Calculated properties

formula, symmetry, case, theory, remark, result
triclinic MgGa2S3Se, P1, -, HSE06, -, calculated smallest direct gap 3.574 eV
Ag2GaBTeSe3, P1, -, vdW-DF3-opt2, doubtful: it includes the strain energy of another functional's geometry, energy of formation -0.18 eV/atom
trigonal ordered Cd0.5Hg0.5S, P3m1, 3/3 superlattice, r2SCAN, -, mean lattice thermal conductivity at 300 K 1.511 W/(m K); lattice thermal conductivity across the c axis at 300 K 1.805 W/(m K); mean lattice thermal conductivity at 300 K with a single isotope of each element 1.535 W/(m K)
hexagonal Zn6InSn, P-6m2, -, AM05, -, volume 17.4 Å³/atom
monoclinic Y2C3N6, C2/m, -, PBEsol, -, static permittivity 11.1
orthorhombic Zr2Zn2Sn, Cmmm, -, PET-OMat-S (machine-learned potential), -, energy of formation -0.37 eV/atom
trigonal Ga2GeSb2Te7, P-3m1, -, r2SCAN+rVV10, -, energy of formation -0.15 eV/atom
tetragonal Ti3Ir2Pd, P4/mmm, -, PBEsol, -, energy of formation -0.76 eV/atom
rhombohedral SrMg2TeO6, R-3, -, PBEsol, -, bulk modulus 126 GPa
Ir2RhZn, Pmm2, -, rMS-RPBEl, -, density of states within about 0.2 eV of the Fermi level 0.863 states/eV per atom; mean Fermi velocity 3.429 10⁵ m/s
tetragonal TaWGeSi3, P4mm, "(100)-plane biaxial strain: +1.6%, cell clamped out of plane", r2SCAN, -, "density of states within about 0.2 eV of the Fermi level 0.225 states/eV per atom; energy relative to the unstrained cell 10.62 meV/atom; mean in-plane stress, positive in tension 7.199 GPa"
KIrSe2, P-3m1, -, PBEsol, -, calculated band gap 0.92 eV